Simulation summary

crystal & functional & remark & result \\
\hline
the reaction CH3CH2OH* + Cl* → CH3CH2O* + HCl* on Rh(111) & harmonic transition-state theory on RPBE//rev-vdW-DF2 & a lower path, on which other bonds change too, may exist & log10 of the forward rate coefficient in s⁻¹ per surface site at 200 °C, for unit coverages of the reactants -0.3; log10 of the forward rate coefficient in s⁻¹ per surface site at 300 °C, for unit coverages of the reactants 2.3; log10 of the forward rate coefficient in s⁻¹ per surface site at 400 °C, for unit coverages of the reactants 4.1; log10 of the backward rate constant in site⁻¹ s⁻¹ at 300 °C and unit coverages 11.1 \\
scission of surface-bound CH3C into surface-bound CH3 and a carbon adatom on Mo(111) & harmonic transition-state theory on rev-vdW-DF2 & this method missed its lab check on barriers & log10 of the rate constant of the forward reaction in s⁻¹ at 200 °C 2.7; log10 of the rate constant of the forward reaction in s⁻¹ at 300 °C 4.6; log10 of the rate constant of the forward reaction in s⁻¹ at 400 °C 5.9; log10 of the backward rate constant in site⁻¹ s⁻¹ at 300 °C and unit coverages 4.3 \\